Crystal & Method & Remark & Result \\
\hline
film of rock-salt ThP (100) on cubic Ge (110), fit 2 & r²SCAN+rVV10 with HSE06 band edges & this method failed a lab check: a barrier's change between two metals on one substrate & n-SBH 0.909 eV; p-SBH -0.238 eV \\
film of Mo₂C on ZnS (001) & r²SCAN with HSE06 band edges & this method failed a lab check: a barrier's change between two contacts on one III–V crystal; this method failed a lab check: a barrier's change between two nitrides or other such compounds on Si or Ge & n-SBH 1.14 eV; p-SBH 2.22 eV \\
film of hexagonal Ti (0001) on layered LiNbO₂ (0001) & r²SCAN+rVV10 with HSE06 band edges & this method failed a lab check: a barrier's change between two metals on one substrate & n-SBH 2.21 eV; p-SBH 0.145 eV \\
a-Ta₀.₉Zr₀.₁O₂.₄₅ on top of 4H-SiC & r²SCAN with hybrid band edges & a learned potential made the glass; this method failed a lab check: barrier for electrons & electron tunneling barrier 0.190 eV \\
film of hexagonal NbN (10-12) on orthorhombic SrSnO₃ (010), fit 2 & r²SCAN+rVV10 with HSE06 band edges & this method failed a lab check: a barrier's change between two metals on one substrate & n-SBH -0.184 eV; p-SBH 3.76 eV \\
monolayer PtTe2 on Ti2CCl2 & r²SCAN+rVV10 with HSE06 band edges & this method failed a lab check: a barrier's change between two contacts, against spectra & n-SBH 0.893 eV; p-SBH -0.242 eV \\
film of cubic AcH₂ (111) on trigonal MgBr₂ (0001) & r²SCAN+rVV10 with HSE06 band edges & this method failed a lab check: a barrier's change between two metals on one substrate & n-SBH -0.128 eV; p-SBH 5.59 eV \\
film of cubic Fe₄N (110) on rhombohedral LaAlO₃ (10-14), fit 2 & r²SCAN+rVV10 with HSE06 band edges & this method failed a lab check: a barrier's change between two metals on one substrate & n-SBH 1.42 eV; p-SBH 3.82 eV \\
film of hexagonal YGa₂ (10-11) on cubic KTaO₃ (110), fit 2 & r²SCAN+rVV10 with HSE06 band edges & this method failed a lab check: a barrier's change between two metals on one substrate & n-SBH -0.213 eV; p-SBH 3.64 eV \\
P-3m1 Co2AlSi2(11-20) on Fm-3m MgO(100), fit 2 & r²SCAN+rVV10 with HSE06 band edges & this method failed a lab check: a barrier's change between two metals on one substrate & n-SBH 3.93 eV; p-SBH 2.76 eV \\
film of hexagonal Mg (0001) on cubic CaS (100) & r²SCAN+rVV10 with HSE06 band edges & this method failed a lab check: a barrier's change between two metals on one substrate & n-SBH 0.786 eV; p-SBH 2.61 eV \\
1L antimonene in contact with TiC (100) & r²SCAN+rVV10 with HSE06 band edges & this method failed a lab check: a barrier's change between two contacts, against spectra & n-SBH 0.840 eV; p-SBH 0.629 eV \\